DFT results

With DFT-HSE06, we obtain for MgZn3Cl8 (C2) (remark: doubtful: it includes the strain energy of another functional's geometry) a ZnCl2–MgCl2 mixing energy (I-42d endmembers as reference) of 0.690 meV atom⁻¹.
Calculations on B3AlP2Sb2 (P3m1) with DFT-r2SCAN yield a volume per atom of 17 Å³/atom.
Calculations on orthorhombic MoNbSi (No. 69) with DFT-PBEsol yield a ρ(300 K) of 40 uOhm cm.
Calculations on trigonal InAl3P3Bi (No. 156) with DFT-HSE06 yield a computed Eg of 0.3 eV.